Crystal  Symmetry  Theory  Result
silver niobium telluride (AgNbTe₂)  #8  r2SCAN+rVV10  states at the Fermi level per eV per atom of its element (Ag 4d) 0.011; states at the Fermi level per eV per atom of its element (Nb 4d) 0.53; states at the Fermi level per eV per atom of its element (Te 5s) 0.006; states at the Fermi level per eV per atom of its element (Te 5p) 0.15
magnesium nickel oxide (MgNi₂O₄)  #8  r2SCAN+U  states at the Fermi level per eV per atom of its element (Ni 3d) 0.12; states at the Fermi level per eV per atom of its element (O 2p) 0.11
URuGa5  P4/mmm  r²SCAN  states at the Fermi level per eV per atom of its element (U 6d) 0.32; states at the Fermi level per eV per atom of its element (U 5f) 1.73; states at the Fermi level per eV per atom of its element (Ru 4d) 0.56; states at the Fermi level per eV per atom of its element (Ga 4s) 0.019; states at the Fermi level per eV per atom of its element (Ga 4p) 0.20
Sc₂In₃Al intermetallic  #65  r²SCAN  states at the Fermi level per eV per atom of its element (Sc 3d) 0.82; states at the Fermi level per eV per atom of its element (In 5s) 0.040; states at the Fermi level per eV per atom of its element (In 5p) 0.22; states at the Fermi level per eV per atom of its element (Al 3p) 0.27
Y3Tl5  Cmcm  r²SCAN  states at the Fermi level per eV per atom of its element (Y 4d) 0.73; states at the Fermi level per eV per atom of its element (Tl 6s) 0.036; states at the Fermi level per eV per atom of its element (Tl 6p) 0.28
Ti₄Ge₂CO  #164  r²SCAN  states at the Fermi level per eV per atom of its element (Ti 3d) 0.81; states at the Fermi level per eV per atom of its element (Ge 4s) 0.017; states at the Fermi level per eV per atom of its element (Ge 4p) 0.14; states at the Fermi level per eV per atom of its element (C 2p) 0.037; states at the Fermi level per eV per atom of its element (O 2p) 0.099
Ni₁₃Pt₃ intermetallic  #38  r²SCAN  states at the Fermi level per eV per atom of its element (Ni 3d) 1.31; states at the Fermi level per eV per atom of its element (Pt 5d) 0.53
SrPdCuAl intermetallic  #160  r²SCAN  states at the Fermi level per eV per atom of its element (Sr 4d) 0.37; states at the Fermi level per eV per atom of its element (Pd 4d) 0.19; states at the Fermi level per eV per atom of its element (Cu 3d) 0.093; states at the Fermi level per eV per atom of its element (Al 3p) 0.81
magnesium iron germanide (MgFe₆Ge₆)  #191  r²SCAN  states at the Fermi level per eV per atom of its element (Fe 3d) 0.37; states at the Fermi level per eV per atom of its element (Ge 4s) 0.025; states at the Fermi level per eV per atom of its element (Ge 4p) 0.11
Tl3YbSe3  P21/m  r2SCAN+rVV10  states at the Fermi level per eV per atom of its element (Tl 6s) 0.032; states at the Fermi level per eV per atom of its element (Tl 6p) 0.024; states at the Fermi level per eV per atom of its element (Yb 5d) 0.019; states at the Fermi level per eV per atom of its element (Yb 4f) 1.93; states at the Fermi level per eV per atom of its element (Se 4p) 0.25
nickel sulfide (Ni₂S)  #15  r²SCAN  states at the Fermi level per eV per atom of its element (Ni 3d) 0.67; states at the Fermi level per eV per atom of its element (S 3p) 0.36
La₃Mg₃IrPt₂ intermetallic  #189  r²SCAN  states at the Fermi level per eV per atom of its element (La 5d) 1.05; states at the Fermi level per eV per atom of its element (La 4f) 0.12; states at the Fermi level per eV per atom of its element (Ir 5d) 0.35; states at the Fermi level per eV per atom of its element (Pt 5d) 0.13
TaMn₄Pt₁₅ intermetallic  #123  r²SCAN  states at the Fermi level per eV per atom of its element (Ta 5d) 0.33; states at the Fermi level per eV per atom of its element (Mn 3d) 0.16; states at the Fermi level per eV per atom of its element (Pt 5d) 0.70
MgPd₅Ga₂ intermetallic  #139  r²SCAN  states at the Fermi level per eV per atom of its element (Pd 4d) 0.13; states at the Fermi level per eV per atom of its element (Ga 4s) 0.11; states at the Fermi level per eV per atom of its element (Ga 4p) 0.18
Sr₅Au₆ intermetallic  #65  r²SCAN  states at the Fermi level per eV per atom of its element (Sr 4d) 0.46; states at the Fermi level per eV per atom of its element (Au 5d) 0.034
Mg3Ru2Ga3  P-62m  r²SCAN  states at the Fermi level per eV per atom of its element (Ru 4d) 0.94; states at the Fermi level per eV per atom of its element (Ga 4s) 0.049; states at the Fermi level per eV per atom of its element (Ga 4p) 0.42
Ca₂Ge₂Sb  #127  r2SCAN+rVV10  states at the Fermi level per eV per atom of its element (Ca 3d) 0.14; states at the Fermi level per eV per atom of its element (Ge 4s) 0.029; states at the Fermi level per eV per atom of its element (Ge 4p) 0.23; states at the Fermi level per eV per atom of its element (Sb 5s) 0.049; states at the Fermi level per eV per atom of its element (Sb 5p) 0.20
Hf₆Zn₇ intermetallic  #166  r²SCAN  states at the Fermi level per eV per atom of its element (Hf 5d) 0.75; states at the Fermi level per eV per atom of its element (Zn 3d) 0.013
rubidium mercury bromide (Rb₂HgBr)  #63  r2SCAN+rVV10  states at the Fermi level per eV per atom of its element (Hg 5d) 0.005; states at the Fermi level per eV per atom of its element (Br 4p) 0.018
plutonium diantimonide  #64  r2SCAN+rVV10  states at the Fermi level per eV per atom of its element (Pu 6d) 0.15; states at the Fermi level per eV per atom of its element (Pu 5f) 0.75; states at the Fermi level per eV per atom of its element (Sb 5s) 0.019; states at the Fermi level per eV per atom of its element (Sb 5p) 0.21
Zr₂NbRu₃ intermetallic  #65  r²SCAN  states at the Fermi level per eV per atom of its element (Zr 4d) 0.31; states at the Fermi level per eV per atom of its element (Nb 4d) 0.85; states at the Fermi level per eV per atom of its element (Ru 4d) 0.67
CoNi₂Pt intermetallic  #139  r²SCAN  states at the Fermi level per eV per atom of its element (Co 3d) 1.12; states at the Fermi level per eV per atom of its element (Ni 3d) 1.01; states at the Fermi level per eV per atom of its element (Pt 5d) 0.68
BaPd6O12  C2/m  r²SCAN  states at the Fermi level per eV per atom of its element (Ba 5d) 0.069; states at the Fermi level per eV per atom of its element (Pd 4d) 0.52; states at the Fermi level per eV per atom of its element (O 2p) 0.23
strontium nickel arsenide (Sr₃Ni₄As₄)  #71  r²SCAN  states at the Fermi level per eV per atom of its element (Sr 4d) 0.29; states at the Fermi level per eV per atom of its element (Ni 3d) 0.88; states at the Fermi level per eV per atom of its element (As 4s) 0.036; states at the Fermi level per eV per atom of its element (As 4p) 0.46